Simulation summary

SevenNet-l3i5 (machine-learned potential) run on Ti2AgAl3 (space group R-3m), Sn substituting for Al, 1 in 12 finished: substitution energy E_sub = 0.88 eV
MACE-MPA-0+D3(BJ) (machine-learned potential) run on chalcostibite CuSbS2 (space group Pnma), Ge-on-S substitution (3-fold site), 1 out of 16 finished: substitution energy E_sub = 1.59 eV
DFT (r2SCAN) run on ordered InTe0.25S0.75 (space group Pm), Bi-on-Te substitution, 1 out of 4 finished: substitution energy E_sub = 1.82 eV
DFT (r2SCAN) run on Hf3Rh2CuGaAl2 (space group Cm), Zn-on-Al substitution, 1 out of 6 finished: substitution energy E_sub = 0.54 eV